Simulation summary

At the RPBE//rev-vdW-DF2 level, the net deposition reaction MoCl4 (g) + 4 SiH2I2 (g) -> MoSi2 (s) + 2 SiCl2 (g) + 8 HI (g) (remark: this method missed its lab check, putting depositions too far uphill) shows a ΔE_elec of reaction of 4.03 eV, a free energy change of the reaction at 200 °C, 1 bar of each gas of 0.72 eV, a free energy change of the reaction at 300 °C, 1 bar of each gas of 0.12 eV and a free energy change of the reaction at 400 °C, 1 bar of each gas of -0.48 eV.
At the DFT (r2SCAN) level, an As vacancy near the interface of pseudomorphic Al0.25Ga0.75As on GaAs(001) (5.0 Å into the Al0.25Ga0.75As from interface 1, at a site bonded to 1 Al + 3 Ga) (remark: one site in one model; the defect moves or rebonds away from this site; includes a wider rearrangement of the stack; not converged with the cell's size; the same calculation in HSE06 missed its lab check) shows an effective U for charge state -2 of -0.22 eV.
According to HSE06 on r2SCAN geometries, an O atom (bonded to 4 In; 3.27 Å from the defect) at interstitial H (charge -1; as H on metal; nearest metals In at 1.8 Å, In at 2.1 Å, Zn at 3.0 Å, In at 3.1 Å and In at 3.4 Å) in a-In–Ga–Zn–O with cation ratio In:Ga:Zn = 4:1:1 (remark: such values missed their lab check; a learned potential made the glass; usually not the lowest form at this charge) has a ¹⁷O quadrupolar coupling constant C_Q of 2.49 MHz.
At the DFT (PBEsol) level, platinum atoms randomly occupying ruthenium lattice sites in Ru (P63/mmc) (3.1 per 100 lattice sites) shows a minimum Pt–Pt nearest-neighbor distance of 2.67 angstrom, a minimum interatomic distance r_min for Pt-Ru pairs of 2.63 angstrom and a minimum Ru–Ru nearest-neighbor distance of 2.57 angstrom.
At the DD-r2SCAN level, the Ge-Ge pair (GeAl–GeAl) in α-Al2O3 (in its lowest form at each charge) (remark: not checked against measurements) shows a lowest eigenvalue of the elastic dipole tensor in charge state 0 (positive for lattice expansion) of 16.3 eV, a P_2 (q = 0), elastic dipole tensor eigenvalue with P_1 ≤ P_2 ≤ P_3 (positive for expansion) of 24.4 eV and a largest eigenvalue of the defect force-dipole tensor at charge 0 (positive when the defect expands the lattice) of 24.4 eV.
At the PBEsol ΔSCF on r2SCAN geometries level, the N-S pair (N_i–S_C) in 4H-SiC (4H polytype, charge +1, on the C site with 4 Si at 1.88 to 1.90 Å, atom: S with 4 Si at 2.14 to 2.19 Å and 1 N at 2.64 Å, part of the defect) (remark: such values missed their lab check, which had only other elements) shows a S 2p BE shift referenced to the sulfur-on-carbon defect with charge +2 of -0.60 eV.
At the DFT (r2SCAN) level, an additional Cl atom in a-Mo2C (in one cell, at the most stable site, with nearby atoms Mo 2.34, Mo 2.38, Mo 2.38, Mo 2.45, Mo 2.95 Å away, without zero-point energy) (remark: not checked against measurements; the glass itself settled at a site, which makes this unsure; a site's energy may be too low, if the glass itself settled; a most stable site has a host atom moved to another place, and a lower one may have been missed; a learned potential made the glass) shows an absorption energy per atom at the most stable site relative to Cl2 gas of 0.87 eV.
According to RPBE on rescaled rev-vdW-DF2 geometries, outward diffusion of Cl at the Si/Ti-terminated Ti5Si3(0001) surface (2.1 Cl atoms/nm², from its most stable site 2.15 to 4.3 Å deep to that up to 2.15 Å deep) (remark: not checked against measurements) has a ZPE-uncorrected overall barrier of 3.05 eV.
According to DFT (r2SCAN), the Si-As pair (SiGe–AsGe) in argutite (GeO2) (charge +1) has a net Bader charge of one oxygen atom located 0.8 Å from the centre of the defect of -1.30 e, a mean Bader charge on 2 O atoms at 2.0 Å from the defect centre of -1.41 e, a net Bader charge of one oxygen atom located 2.1 Å from the centre of the defect of -1.23 e, a mean Bader charge on 2 O atoms at 2.6 Å from the defect centre of -1.24 e, a net Bader charge of one germanium atom located 2.6 Å from the centre of the defect of 2.58 e and a net Bader charge of one germanium atom located 2.7 Å from the centre of the defect of 2.58 e.
At the r2SCAN+rVV10 level, Al,Mo co-doped antipolar orthorhombic Pbca Hf0.5Zr0.5O2 with 12.5% Al and 6.25% Mo on the cation sites (stress-free, one quasi-random Hf13Zr13Al4Mo2O64 cell) (remark: not checked against measurements) shows a smallest pseudocubic lattice constant of 4.966 angstrom, an intermediate pseudocubic lattice constant of 5.020 angstrom and a longest pseudocubic lattice parameter of 5.189 angstrom.
According to HSE06 ΔSCF on r2SCAN geometries, the S-Be pair (SN–BeB) in BN (F-43m) (charge 0, atom: S with 3 B at 1.77 Å and 1 Be at 1.85 Å, part of the defect) (remark: such values missed their lab check, which had only other elements) has a S 2p BE shift referenced to the sulfur-on-nitrogen defect with charge +1 of -1.47 eV.
At the LAK on r2SCAN geometries level, an O atom (bonded to 3 Ga; 3.09 Å from the defect) at an O vacancy with one H 2.5 Å away (charge -1; as H on metal; the missing O was bonded to 3 Ga; the metals nearest to the vacant site are Ga at 1.1 Å, Ga at 1.6 Å, Ga at 2.5 Å, Ga at 3.1 Å and Ga at 3.4 Å) in amorphous Ga2O3 (remark: such values missed their lab check; a learned potential made the glass; metals trap two of the electrons) shows a ¹⁷O quadrupolar coupling constant C_Q of 5.33 MHz.
According to LC-ωPBE-D3(BJ)/SMD//B3LYP-D4 with no outer waters and a literature proton hydration energy, the formation of [La(C6H4O2)(H2O)7]⁺(aq) from [La(C6H5O2)(H2O)8]²⁺(aq) with release of H⁺ and H2O into solution (ligand, in any protonation state: catecholate) (remark: the same calculation in ωB97M-V/SMD missed its lab check; the method's mean absolute error on like measurements is 4.1 log units) has an acid dissociation constant (pKa) at 25 °C of 7.2.
At the RPBE on r2SCAN geometries level, vacancy-mediated migration of Ru in NbAl3 intermetallic (I4/mmm) (starting from Ru on Al's site and a vacancy of Al, whose lowest pair has Ru moved to Nb's site) (remark: the same calculation in r2SCAN missed its lab check) shows a diffusion activation energy at constant vacancy concentration of 1.14 eV.
At the hybrid DFT (HSE06) level, a vacancy of N next to interstitial H in beta-Si3N4 (P63/m) (on the N site with 3 Si neighbours at a mean 1.73 Å, net spin 0 μB at charge +2 and 1 μB at charge +1) (remark: one charge is never the lowest (negative U); such barriers missed their lab check, and real ones can be far lower) shows a classical hole capture barrier at charge +1 from the configuration coordinate diagram of 0.11 eV and a non-radiative hole-capture barrier by Marcus theory, starting from charge state +1 of 0.15 eV.
At the DFT (r2SCAN) level, an O atom (bonded to 2 In and 1 Ga; 3.54 Å from the defect) at an O vacancy holding one H (charge -1; as H on metal; the missing O was bonded to 1 In and 2 Ga; nearest metals Ga at 1.3 Å, Ga at 2.0 Å, In at 2.2 Å, Ga at 3.5 Å and Ga at 3.6 Å) in amorphous In-Ga oxide (In:Ga = 1:5) (remark: not checked against measurements; a learned potential made the glass; metals trap two of the electrons, and in HSE06 such forms are almost never as stable as charge +1; without the cell's charged background, about 0.2 eV higher per unit of positive charge; with the core hole its sign may differ) shows an O 1s binding energy shift in the initial-state approximation, relative to the O mean in the pristine film of -1.18 eV and an initial-state O 1s core-level binding energy shift relative to the same atom in the defect-free structure of -0.28 eV.
According to HSE06 ΔSCF on r2SCAN geometries, an In atom (neighbours O at 2.11, 2.17, 2.23, 2.27 and 2.35 Å; H at 1.85 Å; nearest metal Ga at 3.06 Å; 1.85 Å from the defect) at interstitial H (charge -1; as H on metal; nearest metals In at 1.8 Å, In at 2.0 Å, Ga at 2.7 Å, Ga at 2.9 Å and Ga at 3.0 Å) in amorphous In-Ga oxide (In:Ga = 1:2) (remark: not checked against measurements; a learned potential made the glass; usually not the lowest form at this charge; without the cell's charged background, about 0.2 eV higher per unit of positive charge) has an In 3d core-level binding energy shift relative to the In average in the defect-free film of -0.38 eV.
At the HSE06 ΔSCF on r2SCAN+rVV10 geometries level, a surface Ga atom (bonded to 3 N, and to O of the adsorbate; 0.1 Å above the adsorbate-free surface's top heavy atom) beside reacted iPrOH (split into C3H7O (on Ga) and H (on N)) on bare, unpassivated (10-10) GaN (coverage 1.01 per nm²) (remark: its lab check passed, but had no case like this; other products may be lower) shows an E_B(Ga 2p3/2) − E_B(substrate Ga 2p3/2) of 0.19 eV.
According to CCSD(T)//ωB97X-D3(BJ), the dissociative attachment process e + CF3CHFCF3 → F⁻ + CF3CHFCF2 in the gas phase (parent molecule: 1,1,1,2,3,3,3-heptafluoropropane) (remark: not checked against measurements) has a thermochemical onset at 0 K of 1.98 eV.
At the r2SCAN+rVV10 level, polar orthorhombic (Pca21) Hf0.75Zr0.25O2 with Gd on 12.5% of the cation sites and compensating vacancies on 3.12% of the O sites (stress-free, one quasi-random Hf21Zr7Gd4O62 cell, uniform polarization reversal with oxygen crossing the cation planes, through Pbcm) (remark: this method missed its lab check; real films switch at far lower fields) shows a forward intrinsic coercive field (maximum-slope estimate from the switching path) of 20.7 MV/cm and an ideal coercive field from the steepest point of the switching energy profile, backward of 30.0 MV/cm.
At the optB88-vdW//rev-vdW-DF2 level, the reaction MoCp2Cl2* → Mo(cyclo[CCHCHCHCH])CpCl2* + H* on Mo(110) precovered with 5.7 CH3 per nm² (1.75 nm² cell) (remark: the same calculation in rev-vdW-DF2 missed its lab check on clean surfaces' barriers; an adsorbed state may be short-lived) shows an E_a from the adsorbed reactant of 0.28 eV.
According to r2SCAN with semicore states, an O atom (bonded to 4 Zn at 1.97 to 1.98 Å) in indium zinc oxide (amorphous, 1 In per 2 Zn) (defect-free, quenched sample 5) (remark: such values missed their lab check; a learned potential made the glass) has a ¹⁷O quadrupolar coupling constant C_Q of 1.51 MHz.
At the transition-state theory with Eckart tunneling on r2SCAN-D4//ωB97X-D3(BJ) level, the gas-phase reaction of Ru(CO)4 with H2S giving the oxidative-addition product RuH(SH)(CO)4 (remark: the same calculation in ωB97M-V missed its lab check on rates; overstated, as the saddle lies below the reactants; may be far slower at low pressure) shows a log10 of the bimolecular rate constant in cm³/(molecule·s) at 100 °C (high-pressure limit) of -9.5, a log10 of the bimolecular rate constant in cm³/(molecule·s) at 200 °C (high-pressure limit) of -9.9, a log10 of the bimolecular rate constant in cm³/(molecule·s) at 300 °C (high-pressure limit) of -10.4 and a log10 of the bimolecular rate constant in cm³/(molecule·s) at 400 °C (high-pressure limit) of -10.8.
At the rev-vdW-DF2 on r2SCAN+rVV10 geometries level, one CO molecule in a-SiOCN containing 11 at.% H (Si40O40N18C10H14 cell) (at one cell's bottleneck, in a ring of 8 Si, 2 C, 1 N and 5 O atoms, centred 1.94 Å from the nearest atom of the undisturbed glass, closest contact C to H 2.32 Å) (remark: not checked against measurements; the glass is a bond-switching model; for the intact gas, which may also react with the glass) shows a bottleneck energy of the easiest permeation path through the glass, relative to the permeant in vacuum of 1.10 eV and an overall diffusion barrier along the optimal minimum-energy path (MEP) through the glass, referenced to the lowest-energy site of 1.49 eV.